First-principles data

a Ge vacancy near the interface of SiO2 on Si0.5Ge0.5(001) strained to Si, 6.4 Å into the Si0.5Ge0.5 from interface 1, at a site bonded to 2 Ge + 2 Si by TASK (remark: one site in one model; shallow levels aren't counted; a nearby site is lower; a lower state of another sort isn't counted) → stable charge with the Fermi level at the VBM of Si0.5Ge0.5 0.00 e, stable charge with the Fermi level at the CBM of Si0.5Ge0.5 -2 e